{"formula": "trigonal Na3ScGe2Se6", "sg": "P312, trigonal", "xc": "r2SCAN+rVV10", "bulk modulus [GPa]": 34}